First-principles data

When CuGaO2 (dopant: N, doping density: 10^15/cm³, growth: 670 °C at anion share 0.4 and Cu share 1) is calculated with our DFT code (r²SCAN), the log10 of the holes per cm³ is 18.81, the log10 of the solubility per cm³ is 11.59 and the supersaturation is 0.637 eV. We ran HSE06 defect energies in mass action on GaSe, doped with 10^18.1 cm⁻³ Cd, grown at 700 °C with anion share 1 and found that its log10 of the holes per cm³ is 16.15, its log10 of the solubility per cm³ is 16.49 and its supersaturation is 0.554 eV. We ran our DFT code (r²SCAN) on GaAs, doped with 10^16 cm⁻³ Cd, grown at 1000 °C with anion share 0.45 and found that its log10 of the holes per cm³ is 16.14, its acceptor level is 0.0278 eV and its supersaturation is -1.42 eV. We ran VASP (PBEsol with hybrid band edges) on ZnSe doped to 10^19.5 cm⁻³ with nitrogen, grown at 500 °C in 10^−1 bar of hydrogen with the anion chemical potential a fraction 0 of the way from the anion-poor to the anion-rich limit, and subsequently annealed at 450 °C and found that its log10 of the holes per cm³ is 17.07 and its supersaturation is 0.0291 eV. We ran HSE (33% exact exchange) defect energies in mass action on beryllium-doped GaAs with a dopant concentration of 10^19.85 cm⁻³, grown at 850 °C and anion share 0.5 and found that its log10 of the holes per cm³ is 19.85 and its supersaturation is -0.0941 eV. We ran VASP (PBEsol) on BP co-doped with 10^18 cm⁻³ Be and 10^16 cm⁻³ O and grown at 1100 °C with an anion share of 1 and found that its log10 of the holes per cm³ is 17.83, its acceptor level is 0.0710 eV and its log10 of the compensating charge per cm³ is 15.31. We ran VASP (PBEsol with hybrid band edges) on beryllium-doped BAs with a dopant concentration of 10^19.25 cm⁻³, grown at 900 °C and anion share 1 and found that its log10 of the holes per cm³ is 19.25, its acceptor level is 0.0474 eV and its supersaturation is 0.0137 eV. We ran VASP (PBEsol) on niobium-doped WS2 with a dopant concentration of 10^19.5 cm⁻³, grown at 700 °C and anion share 0.7 and found that its log10 of the holes per cm³ is 18.99, its log10 of the solubility per cm³ is 20.61 and its supersaturation is -0.582 eV.